monoclinic Rh4Ga5 (C2/m, #12), (010) surface plane
functional: PET-MAD, on a structure that it relaxed and DFT didn't
E_ads(C) (MLIP relaxation and energy): 3.24 eV
E_ads(CH3) from MLIP relaxation: 0.57 eV
difference in adsorption energies (C minus CH3) from geometry optimisation with a machine-learned force field: 2.67 eV

cubic ErNiPb (F-43m, #216), (100) surface plane
functional: PET-MAD, on a structure that it relaxed and DFT didn't
E_ads(C) (MLIP relaxation and energy): 2.97 eV
E_ads(CH3) from MLIP relaxation: -0.06 eV
difference in adsorption energies (C minus CH3) from geometry optimisation with a machine-learned force field: 3.03 eV

tetragonal Pt6Tl2P (I4/mmm, #139), (001) surface plane
functional: PET-MAD, on a structure that it relaxed and DFT didn't
E_ads(C) (MLIP relaxation and energy): 3.48 eV
E_ads(CH3) from MLIP relaxation: 0.72 eV
difference in adsorption energies (C minus CH3) from geometry optimisation with a machine-learned force field: 2.76 eV

tetragonal PrNiAs2 (P42/mmc, #131), (110) surface plane
functional: learned potential, on a structure that it relaxed and DFT didn't
E_ads(C) (MLIP relaxation and energy): 3.14 eV
E_ads(CH3) from MLIP relaxation: 0.88 eV
difference in adsorption energies (C minus CH3) from geometry optimisation with a machine-learned force field: 2.26 eV

epsilon-tricopper antimonide (Pmmn, #59), (001) surface plane
functional: learned potential, on a structure that it relaxed and DFT didn't
E_ads(C) (MLIP relaxation and energy): 3.98 eV
E_ads(CO) from MLIP relaxation: -0.42 eV
difference in adsorption energies (C minus CO) from geometry optimisation with a machine-learned force field: 4.40 eV

orthorhombic Nd2RhGe6 (Amm2, #38), (113) surface plane
functional: PET-MAD, on a structure that it relaxed and DFT didn't
E_ads(C) (MLIP relaxation and energy): 2.56 eV
E_ads(CH3) from MLIP relaxation: 0.15 eV
difference in adsorption energies (C minus CH3) from geometry optimisation with a machine-learned force field: 2.41 eV